Computed values

Bi₂AlFeO₆ in Amm2, No. 38 was studied in MACE-MPA-0 (machine-learned potential) (remark: without LO-TO splitting), where its highest optical phonon frequency at Γ equals 643 cm-1.